According to WC, CuAl2-type NiZr2 ((001)-plane biaxial strain: +1.6%, cell clamped out of plane) has a density of states within about 0.2 eV of the Fermi energy of 1.173 states/eV per atom.
At the DFT (PBE) level, rhombohedral Sn2CGe (R3m, no. 160) shows a density of states within about 0.2 eV of the Fermi energy of 0.346 states/eV per atom and an average v_F of 8.907 10⁵ m/s.
According to PW91, an ultrathin sheet of tungsten(IV) telluride (WTe2) has a density of states within about 0.2 eV of the Fermi energy of 0.166 states/eV per atom.
According to DFT (PBEsol), monoclinic ordered W0.5Mo0.5Si2 (C2/m, no. 12) (uniaxial [001] strain of +1.5%) has a density of states within about 0.2 eV of the Fermi energy of 0.090 states/eV per atom, an E_strain of 3.401 meV per atom and an applied uniaxial stress (σ > 0 for tension) of 5.537 GPa.
At the DFT (PBEsol) level, CsCl-type cobalt monosilicide shows a density of states within about 0.2 eV of the Fermi energy of 0.894 states/eV per atom, a spin polarization P close to the Fermi level of -53.35 % and a highest spin moment of any atom of 0.473 μ_B.
According to DFT (PBE), Na3Cu3NAs (Pmmm) (on the lattice of Ag3Cu3NAs) has a density of states within about 0.2 eV of the Fermi energy of 0.164 states/eV per atom.
At the DFT (PBE) level, In2CuSn (P-3m1) shows a density of states within about 0.2 eV of the Fermi energy of 0.433 states/eV per atom.
At the vdW-DF-C09 level, rhombohedral MnB2VO6 (R-3, no. 148) (applied [11-20]–[1-100] shear of +1.12%) shows a density of states within about 0.2 eV of the Fermi energy of 0.433 states/eV per atom, a spin polarization P close to the Fermi level of 100 %, a highest spin moment of any atom of 4.063 μ_B, an E_strain of 0.346 meV per atom and a τ_shear of 1.132 GPa.
At the BLYP level, cubic caesium cadmium triiodide (CsCdI3) (Pm-3m, no. 221) shows a density of states within about 0.2 eV of the Fermi energy of 0.502 states/eV per atom, a polycrystalline shear modulus in the Voigt-Reuss-Hill approximation of 6.72 GPa, a Hill Young's modulus E_H of 17.53 GPa, an elastic stiffness c11 of 24.47 GPa, an elastic stiffness c12 of 10.13 GPa and an elastic stiffness c44 of 6.44 GPa.
At the revPBE level, SrCu2Sb2 (P-3m1) shows a density of states within about 0.2 eV of the Fermi energy of 0.496 states/eV per atom.
At the optB88-vdW level, orthorhombic manganese iron nitride Mn2Fe2N (Cmmm, no. 65) shows a density of states within about 0.2 eV of the Fermi energy of 1.268 states/eV per atom, a spin polarization P close to the Fermi level of 10.83 % and a highest spin moment of any atom of 1.951 μ_B.
According to DFT (r2SCAN), tetragonal AuPb2 intermetallic (I4/mcm, no. 140) has a density of states within about 0.2 eV of the Fermi energy of 0.374 states/eV per atom.
At the PW91 level, hexagonal Ag2In intermetallic (P63/mmc, no. 194) (at 10 GPa) shows a density of states within about 0.2 eV of the Fermi energy of 0.193 states/eV per atom.
According to DFT (PBE), tetragonal strontium hafnium ruthenium oxide Sr2HfRuO6 (I4/m, no. 87) ((100) in-plane biaxial strain of +1%) has a density of states within about 0.2 eV of the Fermi energy of 0.286 states/eV per atom, a spin polarization P close to the Fermi level of -99.03 %, a highest spin moment of any atom of 1.403 μ_B, an E_strain of 2.329 meV per atom and an average in-plane stress (tensile positive) of 2.942 GPa.
At the DFT (PBE) level, Mg6Zn2AlN (P4/mmm) (remark: doubtful) shows a density of states within about 0.2 eV of the Fermi energy of 0.460 states/eV per atom.
According to DFT (PBEsol), orthorhombic Mo2Ru3Ag3 intermetallic (Amm2, no. 38) (applied [001]–[010] shear of +1.8%) has a density of states within about 0.2 eV of the Fermi energy of 0.675 states/eV per atom, an E_strain of 1.233 meV per atom and a τ_shear of 1.452 GPa.
According to DFT (PBE), NiAl2 (I4/mmm) (+4.5% shear strain between [001] and [100]) has a density of states within about 0.2 eV of the Fermi energy of 0.263 states/eV per atom, an average v_F of 8.012 10⁵ m/s, an E_strain of 9.135 meV per atom and a τ_shear of 4.757 GPa.
According to RPBE, cubic LiAg7 intermetallic (Fm-3m, no. 225) (uniaxial [110] strain of +1.6%) has a density of states within about 0.2 eV of the Fermi energy of 0.272 states/eV per atom.
At the PW91 level, TaMoS4 (Cm) (-0.75% biaxial strain in the (100) plane) shows a density of states within about 0.2 eV of the Fermi energy of 0.461 states/eV per atom.
At the DFT (PBEsol) level, trigonal RhCo4Ni intermetallic (P3m1, no. 156) (uniaxial strain ∥ [1-100]: +2.25%, transverse dimensions constant) shows a density of states within about 0.2 eV of the Fermi energy of 1.267 states/eV per atom, a spin polarization P close to the Fermi level of -49.58 %, a highest spin moment of any atom of 1.744 μ_B and an applied uniaxial stress (σ > 0 for tension) of 8.609 GPa.
According to DFT (PBE), tetragonal CGSe (CuGaSe2) (P4/mmm, no. 123) (uniaxial [001] strain of +3%) has a density of states within about 0.2 eV of the Fermi energy of 0.422 states/eV per atom and an average v_F of 7.223 10⁵ m/s.
According to DFT (PBEsol), hexagonal Au2AlSn intermetallic (P-6m2, no. 187) has a density of states within about 0.2 eV of the Fermi energy of 0.283 states/eV per atom and an average v_F of 10.79 10⁵ m/s.
At the optB88-vdW level, tetragonal GaAgSeTe (P4mm, no. 99) (remark: doubtful) shows a density of states within about 0.2 eV of the Fermi energy of 0.546 states/eV per atom.
According to PBE+SOC, an ultrathin sheet of yttrium monochloride (YCl) (biaxial in-plane strain ε = +2.4%) has a density of states within about 0.2 eV of the Fermi energy of 1.784 states/eV per atom.